Calculated properties

With PBEsol ΔSCF on HSE06 geometries, we obtain for an added O atom (bonded to 1 H at 0.96 Å, 1 Ga at 1.89 Å and 1 Al at 1.96 Å; 0.9 Å into the amorphous Al2SiO5 from the interface at the Ga face (0001) of GaN) at a Ga dangling bond (backed by three N) with added OH (charge 0; 0.2 Å into the amorphous Al2SiO5 from the interface at the Ga face (0001) of GaN) in a stack of Al2SiO5 on GaN(0001) (remark: atoms' shifts narrowly missed their lab check; one small model of the interface) a core-level O 1s binding-energy shift (relative to the mean line inside the amorphous Al2SiO5 without the defect) of -0.02 eV, an initial-state part of the O 1s shift (relative to the mean line inside the amorphous Al2SiO5 without the defect) of 0.32 eV and a final-state (screening) part of the O 1s shift (relative to the mean line inside the amorphous Al2SiO5 without the defect) of -0.34 eV.

Calculations on He migration by the interstitial mechanism in RuO2 [P42/mnm] (at the highest saddle for diffusion along [001], He next to 4 O and 4 Ru) with DFT (r2SCAN) (remark: run without spin, though r2SCAN would give the crystal moments) yield a shortest He-O distance of 1.94 Å, a shortest He-Ru distance of 2.42 Å, a distance of He from the nearest ideal O site of 1.80 Å and a length of He's hop of 1.56 Å.

With LAK ΔSCF on r²SCAN geometries, we obtain for an O atom (neighbours Ga at 1.87 Å (which has 4 O), Ga at 1.91 Å (4 O), Ga at 1.92 Å (3 O); 3.22 Å from the defect) at an O vacancy (charge 0; the missing O was bonded to 3 Ga; nearest metals Ga at 1.4 Å, Ga at 1.7 Å, Ga at 2.5 Å, Ga at 3.3 Å and Ga at 3.4 Å) in amorphous Ga$_2$O$_3$ (remark: not checked against measurements; a learned potential made the glass) a core-level O 1s binding-energy shift (relative to its element's mean in the defect-free film) of 0.15 eV.

Calculations on the reaction Hf-O + H2 → Hf-H + H-O of one molecule with one Hf-O bond in a-La$_2$Hf$_2$O$_7$ (at one 1.98 Å bond chosen for a low-energy saddle point, where the Hf under attack has 6 O neighbours and the leaving O has 1 Hf and 2 La, its other bonds lying at 106° and 128° to this one) with rev-vdW-DF2 on r²SCAN+rVV10 geometries (remark: barely checked against measurements; a learned potential made the glass; other bonds change too; probably about 0.2 eV too low, to judge by coupled cluster on molecules; the search is unsure in glasses with a metal; the attacked bond doesn't fully break; the energy may include a settling of the glass) yield a transition-state energy (relative to the free gas and the empty glass) of 1.04 eV.

With transition-state theory on PBEsol with r²SCAN+rVV10's prefactor, we obtain for a single Bi adatom at a type-A step edge (square microfacet) of Ir(111) (remark: the same calculation in r2SCAN+rVV10 missed its lab check on barriers) a rate per path of descending the step by a hop (25 °C) of 5.1e+08 s⁻¹, a rate per path of descending the step by a hop (100 °C) of 2.4e+09 s⁻¹, a rate per path of descending the step by a hop (250 °C) of 1.5e+10 s⁻¹ and a rate per path of descending the step by a hop (400 °C) of 4e+10 s⁻¹.

With r²SCAN-D4/SMD//B3LYP-D4, we obtain for the aqueous cleavage of the B-O bond of BF2-OSi(OH)3 (a cluster model of borosilicate glass) by HO2⁻ (keeping its O-O bond) (microsolvated by 3 extra waters, 1 mol/L etchant, associative route) (remark: this method missed its lab check) a Gibbs energy of the reactant complex relative to the separated reactants (25 °C) of -31.1 kJ/mol, a Gibbs energy of the first intermediate relative to the separated reactants (adduct, 25 °C) of -114.8 kJ/mol, a Gibbs energy of the second intermediate relative to the separated reactants (adduct, 25 °C) of -52.6 kJ/mol and a Gibbs energy of the product complex relative to the separated reactants (25 °C) of -103.6 kJ/mol.

Calculations on an ordered monolayer of the aminosilane C14H16F17NSi (O-H* + R-SiMe2(NMe2) → O-SiMe2R* + HNMe2, R = 1H,1H,2H,2H-perfluorodecyl) on hydroxylated alpha-Al$_2$O$_3$(1-102), 4.1 terminal OH nm⁻² and 4.1 bridging OH nm⁻² with optB88-vdW on rev-vdW-DF2 geometries (remark: not checked against measurements; a small difference, which magnifies errors) yield a reaction energy per added molecule (on going from 2.05 to 2.74 per nm², negative if favourable) of -1.6 eV.

Calculations on an ordered monolayer of the sulfonic acid C10H5F17O3S (R-SO3H → RSO3* + H*, R = 1H,1H,2H,2H-perfluorodecyl, H* on a surface anion) on bare hexagonal La2O3(0001) with BEEF-vdW on rev-vdW-DF2 geometries (remark: not checked against measurements; a small difference, which magnifies errors; at one density or more, includes a rearrangement of the surface) yield a reaction energy per added molecule (on going from 2.49 to 2.99 per nm², negative if favourable) of -2.8 eV and a reaction energy per added molecule (on going from 2.99 to 3.74 per nm², negative if favourable) of -3.2 eV.

With DFT (r2SCAN), we obtain for the Nb-vacancy pair (Nb$_{Hf}$–v$_{O}$) in monoclinic hafnia (q = +1, 4-fold coordinated O site, host O–Hf bond lengths 2.14–2.25 Å) (remark: such values missed their lab check) an initial-state O 1s binding-energy shift from the perfect crystal (one atom 2.0 Å from the defect's centre) of 0.52 eV, an initial-state O 1s binding-energy shift from the perfect crystal (one atom 2.1 Å from the defect's centre) of 0.63 eV, an initial-state O 1s binding-energy shift from the perfect crystal (one atom 2.2 Å from the defect's centre) of 0.29 eV, an initial-state O 1s binding-energy shift from the perfect crystal (one atom 2.4 Å from the defect's centre) of 0.86 eV, an initial-state O 1s binding-energy shift from the perfect crystal (one atom 2.7 Å from the defect's centre) of 0.44 eV and an initial-state O 1s binding-energy shift from the perfect crystal (one atom 3.0 Å from the defect's centre) of 0.39 eV.

With ωB97M-V//ωB97X-D3(BJ), we obtain for the gas-phase dissociative ionization e⁻ + AlMe2(iPr-amd) → AlMe2 + iPr-amd⁺ (rearranged) + 2 e⁻ (iPr-amd: N,N'-diisopropylacetamidinato) (remark: not checked against measurements) a thermochemical threshold energy at 0 K of 10.83 eV.

With rev-vdW-DF2 on r²SCAN+rVV10 geometries, we obtain for the reaction Ga-O + CH3OH → Ga-OCH3 + H-O of one molecule with one Ga-O bond in a-InGaZnO$_4$ (one bond selected for low E$_{TS}$, r = 1.84 Å, CN(attacked Ga) = 4 O, CN(leaving O) = 3 Ga, θ(Ga–O–Ga) = 114° and 152° relative to the bond) (remark: barely checked against measurements; a learned potential made the glass; other bonds change too; probably about 0.2 eV too low, to judge by coupled cluster on molecules; the search is unsure in glasses with a metal; includes the molecule's move from another atom, where it may react more easily; the attacked bond doesn't fully break; a higher saddle may lie on the way) an activation barrier (from the molecule's lowest state beside the bond) of 0.47 eV.

Calculations on a gas-phase intermediate on the protolysis route from Pt(OH)F$_5$ + H$_2$O to Pt(OH)$_2$F$_4$ + HF (triplet, whose only reacting bonds are the old Pt-F and the new H-F) with ωB97M-V//ωB97X-D3(BJ) (remark: not checked against measurements; strong spin-orbit coupling is left out) yield an enthalpy at 298 K relative to the separated reactants of 2.7 kJ/mol.

With G0W0@ωB97X-D3(BJ)//ωB97X-D3(BJ), we obtain for gaseous Se(NEtMe)2 (name: bis(ethylmethylamido)selenium) a binding energy of occupied level 7 (counted from the highest, with levels of like energy grouped) of 12.7 eV, a binding energy of occupied level 8 (counted from the highest, with levels of like energy grouped) of 13.1 eV, a binding energy of occupied level 9 (counted from the highest, with levels of like energy grouped) of 13.5 eV, a binding energy of occupied level 10 (counted from the highest, with levels of like energy grouped) of 14.0 eV, a binding energy of occupied level 11 (counted from the highest, with levels of like energy grouped) of 14.6 eV and a binding energy of occupied level 12 (counted from the highest, with levels of like energy grouped) of 14.9 eV.

Calculations on H loss from adsorbed CH$_3$CH$_2$I to give CH$_3$CHI* and H* on Mo(110) after preadsorption of 2.3 C5H5 per nm² (supercell area of 1.75 nm²) with r²SCAN+rVV10//rev-vdW-DF2 (remark: the same calculation in rev-vdW-DF2 missed its lab check on clean surfaces' barriers; only an estimate, as no saddle converged; a reactant or product has no intact minimum; further bonds break past the saddle) yield an activation barrier from the adsorbed reactant of 0.22 eV.

Calculations on a N interstitial in 3C-silicon carbide [F-43m, no. 216] (net charge: +1, number of unpaired electrons: 2) with hybrid DFT (HSE06) (remark: from a small supercell, whose images affect the defect strongly) yield a distance from N to C (the nearest C) of 1.32 Å, a stretching force constant between N and C (the nearest C) of 46.3 eV/Å², a distance from N to Si (the 2 nearest Si) of 1.76 Å and a stretching force constant between N and Si (the 2 nearest Si) of 15.1 eV/Å².

Calculations on Ca adatom on free-standing 1H-MoSe$_2$ monolayer with a MoSe_3 vacancy cut from the upper face, one Mo removed with three of its Se neighbours with r²SCAN+rVV10 (remark: this method missed its lab check) yield a binding energy (at its deepest site, against the free atom, positive if bound) of 4.33 eV, an energy relative to bulk Ca (at its deepest site) of -2.10 eV and an energy relative to an adatom on the pristine sheet (at its deepest site) of -2.91 eV.

Calculations on a neutral As atom on C's site in H/diamond(111) (0.88 nm² supercell) with RPBE//r²SCAN+rVV10 (remark: r2SCAN+rVV10 missed its lab check; a carrier lies partly on the slab's underside; includes a rearrangement of the surface; its electronic state is in doubt; other bonds change too) yield a segregation energy from the eighth atomic layer to the top atomic layer (negative if favourable) of -3.77 eV.

With HSE06 on r²SCAN geometries, we obtain for a Ga atom (bonded to 4 O; 3.12 Å from the defect) at interstitial H (charge -1; as a hydroxyl; nearest metals Zn at 2.6 Å, Zn at 2.7 Å, Ga at 2.7 Å, In at 2.8 Å and Ga at 2.9 Å) in amorphous In-Ga-Zn oxide (In:Ga:Zn = 1:3:2) (remark: such values missed their lab check; a learned potential made the glass; metals trap two of the electrons, and in HSE06 such forms are almost never as stable as charge +1) a quadrupole coupling C_Q of ⁷¹Ga of -18.6 MHz.

With DFT (r2SCAN), we obtain for the B-Cu pair (B$_{Ga}$–Cu$_{Ga}$) in zinc blende gallium arsenide [F-43m, no. 216] (charge -2, Cs symmetry, local vibrational mode: the highest of 3) a harmonic wavenumber of 514 cm-1, a harmonic wavenumber (64-site cell, one k-point) of 524 cm-1 and a harmonic wavenumber (¹⁰B in place of ¹¹B at the defect's B) of 537 cm-1.

Calculations on the transition state for the gas-phase protolysis reaction IrHF$_5$ + H$_2$ → IrH$_2$F$_4$ + HF (doublet surface, 2-step mechanism, step 1) with ωB97X-D3(BJ) yield a H-F distance (bond that the reaction forms) of 1.27 Å and a H-F Mayer bond order (bond that the reaction forms) of 0.33.

With PBEsol ΔSCF on r²SCAN+rVV10 geometries, we obtain for a C atom (in C5H7O2, which has no bond to the surface; bonded to H and 2 C) of reacted acetylacetone (enol) (split into C5H7O2 (with no bond to the surface) and H (on N)) on AlN(10-10) with 1 ML of NH$_2$ on Al and 1 ML of H on N (1 ML = one per top-layer atom of that element) (surface coverage 1.08 nm⁻²) (remark: not checked against measurements; other products may be lower) a core-level C 1s binding-energy shift (relative to C bonded to H and 2 C in gaseous Hacac) of -2.14 eV.

With r²SCAN ΔSCF on r²SCAN+rVV10 geometries, we obtain for a surface C atom (bonded to 3 H, and to C of the adsorbate; 1.7 Å above the adsorbate-free surface's top heavy atom) beside reacted GaMe3 (split into C2H6Ga (on O) and C2H6 (with CH3 from the slab, with no bond to the surface)) on α-cristobalite SiO2(101) with 4.9 OCH3 per nm² (coverage 0.61 per nm²) (remark: its lab check passed, but had no case like this; other products may be lower) a core-level C 1s binding energy (from the vacuum level of the adsorbate-free surface, calibrated to one measured line) of 289.62 eV.

Calculations on substitutional Mg on Cu sites at the (112)[1-10] symmetric tilt grain boundary of θ-phase CuAl$_2$ (segregation site: most compressed Cu, boundary area per solute atom = 0.83 nm²) with DFT (r2SCAN) (remark: not checked against measurements) yield a segregation energy from a substitutional site in bulk CuAl2 (negative if bound) of 0.03 eV.

With rev-vdW-DF2, we obtain for CHCCHCC* dissociation to CCCHCC* + H* on the RuAl(110) surface exposing both Al and Ru (remark: not checked against measurements) a reaction energy (each species adsorbed separately) of 0.27 eV.

Calculations on the band of the N-C stretch of CH2 bonded to C and N (mixed with the N-C stretch of CH3 bonded to N; the higher in wavenumber of 2 such; 3 modes per cell) at the reacting site after the step Si-H* + Hf(NEtMe)4 → Si-Hf(NEtMe)3* + HNEtMe on Si$_{0.5}$Ge$_{0.5}$(100)-(2×1):H (one H bonded to each dimer atom) (1.2 nm² surface cell) with rev-vdW-DF2 (remark: one random arrangement of the alloy; the product may have lower forms) yield a harmonic wavenumber (intensity-weighted mean) of 1152 cm-1.

Calculations on PdSi [Pnma] (MnP-type structure, axes b < a < c, in shear on (010) along [100], other stresses relaxed) with DFT (r2SCAN) yield a true shear stress (at 21% shear strain) of 8.99 GPa, a true shear stress (at 24.5% shear strain) of 8.89 GPa and a true shear stress (at 28% shear strain) of 8.52 GPa.

With transition-state theory with Eckart tunneling on PW6B95-D3(BJ)//ωB97X-D3(BJ) (ωB97X-V for some structures), we obtain for the gas-phase protolysis RuCl2(CO)3 + CH3OH → Ru(CH3O)Cl(CO)3 + HCl (remark: the same calculation in ωB97M-V missed its lab check on rates; the pair may be trapped as a complex) a log10 of the rate constant in cm³ molecule⁻¹ s⁻¹ (100 °C, high-pressure limit) of -18.9, a log10 of the rate constant in cm³ molecule⁻¹ s⁻¹ (200 °C, high-pressure limit) of -17.9, a log10 of the rate constant in cm³ molecule⁻¹ s⁻¹ (300 °C, high-pressure limit) of -17.2 and a log10 of the rate constant in cm³ molecule⁻¹ s⁻¹ (400 °C, high-pressure limit) of -16.7.

Calculations on Zr/Hf(0001) (single adatom, B step, triangular microfacet) with RPBE (remark: the same calculation in r2SCAN+rVV10 missed its lab check on metal adatoms) yield an adsorption energy at the step's foot, from the free atom (negative if bound) of -5.472 eV.

With r²SCAN+rVV10, we obtain for perovskite CaTiO3 with 4 Sr for Ca and 4 Zr for Ti in 8 formula units (one quasi-random cell, stress-free, space group P1, pseudocubic axes a ≤ b ≤ c) (remark: not checked against measurements) a lattice constant a of 3.939 Å, a lattice constant b of 3.964 Å, a lattice constant c of 4.004 Å and a volume per formula unit of 62.53 Å³.

Calculations on cubic BN (F-43m) with O at 3.12% of the N positions and a dopant density of 2.7 × 10²¹ /cm³ (periodic dopants in the neutral charge state, lattice vectors of the r2SCAN-relaxed undoped host, spin-orbit effects omitted) with LAK on r²SCAN geometries (remark: not checked against measurements) yield a Fermi level above the conduction band edge (undoped host with as many electrons in rigid bands) of 0.721 eV and a density of states at the Fermi level (undoped host with as many electrons in rigid bands) of 6e+21 per eV per cm³.

With PBEsol on r²SCAN geometries, we obtain for interstitial Au (Au$_{i}$) diffusion in TiB$_2$ (titanium diboride) [P6/mmm, no. 191] (remark: not checked against measurements) a migration barrier (within the (001) plane) of 2.89 eV, a upper bound on the migration barrier (in all three dimensions) of 3.36 eV, an energy of the true interstitial above the lowest form, where it takes a host atom's site of 2.45 eV and a migration barrier as a true interstitial, never resting on a host atom's site of 0.44 eV.

With optB86b-vdW on r²SCAN geometries, we obtain for a Rh-on-Al substitution in AuAl$_2$ (purple plague) [Fm-3m, no. 225] (remark: not checked against measurements) a solution energy (against bulk Rh and bulk Al) of 1.06 eV.